{"compound": "MoV₂S₆", "space_group": "R3̄", "system": "+2.4% strain applied along the [112̄0] axis", "method": "DFT-LDA", "D(E) averaged from about 0.2 eV below to about 0.2 eV above EF [states/eV per atom]": 0.675, "energy difference ΔE with respect to the unstrained lattice [meV atom⁻¹]": 5.694, "uniaxial tensile stress (negative in compression) [GPa]": 4.248}
{"compound": "MoRu₃RhAl₃", "space_group": "Amm2", "method": "BLYP", "D(E) averaged from about 0.2 eV below to about 0.2 eV above EF [states/eV per atom]": 0.325}